Computed values

Sc8RuCu2 (space group C2/m), (110)-oriented surface, 4.5 Å slab / DFT-r2SCAN / electronic DOS in a window of about ±0.2 eV centered on the Fermi energy: 1.207 states/eV per atom
Ni5In (space group Cmmm) / DFT-r2SCAN (remark: doubtful) / Voigt–Reuss–Hill shear modulus: 77.61 GPa / E_Hill: 203.8 GPa / polycrystalline Poisson's ratio ν (Hill average): 0.313 / longitudinal acoustic velocity (polycrystalline average): 5.491 km/s / transverse wave speed c_T in a polycrystalline solid: 2.865 km/s / Θ_D (elastic): 417.4 K